Computed values

## M'-lutetium tantalate (P2/c)
r2SCAN shifted to the HSE06 gap results
onset of direct absorption at 1 per μm: 6.13 eV
calculated onset above band gap: 0.34 eV
onset of direct absorption at 10 per μm: 6.23 eV
direct absorption at 589 nm: 0.00 per μm
efficiency of an ideal solar cell 0.5 μm thick by direct absorption: 0.0 %